Simulation summary

Crystal	Space group	Case	Method	Remark	Result
La2MgCN	Cmmm, #65	1/1 superlattice	revTPSS	-	electronic DOS in a window of about ±0.4 eV centered on the Fermi energy 0.470 states/eV per atom
Fe3MnHf4	P4/mmm, #123	-	GGA-PBEsol	doubtful: the average over energy may be far from the value at the Fermi level itself, and can even change the other way	electronic DOS in a window of about ±0.4 eV centered on the Fermi energy 0.655 states/eV per atom
Pt3Fe3Nb2	Pmmm, #47	-	GGA-PBEsol	-	electronic DOS in a window of about ±0.4 eV centered on the Fermi energy 0.736 states/eV per atom; near-E_F spin polarization -45.12 %; maximum spin magnetic moment on a single atom 2.274 Bohr magnetons
Cu2Ir2RuAgNb2	Pmmm, #47	1/1 superlattice	r²SCAN	-	electronic DOS in a window of about ±0.4 eV centered on the Fermi energy 0.588 states/eV per atom
PtPdYb2Sb2	P-4m2, #115	1/1 superlattice	HSE	-	electronic DOS in a window of about ±0.4 eV centered on the Fermi energy 1.034 states/eV per atom
ZrTaSTe3	P3m1	-	rev-vdW-DF2	-	electronic DOS in a window of about ±0.4 eV centered on the Fermi energy 0.469 states/eV per atom
Pt2CaSb2	P4/nmm, #129	-	DFT-LDA	-	electronic DOS in a window of about ±0.4 eV centered on the Fermi energy 0.460 states/eV per atom
CdPt2Ca2	Immm, #71	-	GGA-PBEsol	-	electronic DOS in a window of about ±0.4 eV centered on the Fermi energy 0.405 states/eV per atom
BaPtRuGe2	I-4m2	-	GGA-PBEsol	-	electronic DOS in a window of about ±0.4 eV centered on the Fermi energy 0.360 states/eV per atom
AuAgTi2	Pmm2, #25	1/1 superlattice	r²SCAN	-	electronic DOS in a window of about ±0.4 eV centered on the Fermi energy 0.752 states/eV per atom; near-E_F spin polarization 14.37 %; maximum spin magnetic moment on a single atom 1.080 Bohr magnetons
Pt6Sr2BC	P4mm, #99	1/1 superlattice	GGA-PBEsol	-	electronic DOS in a window of about ±0.4 eV centered on the Fermi energy 0.282 states/eV per atom; G_VRH 53.46 GPa; VRH Young's modulus 145.1 GPa; elastic tensor component C11 221.0 GPa; elastic tensor component C12 156.6 GPa; elastic tensor component C13 130.4 GPa
Lu2SbBi	R-3m	-	GGA-PBEsol	-	electronic DOS in a window of about ±0.4 eV centered on the Fermi energy 0.173 states/eV per atom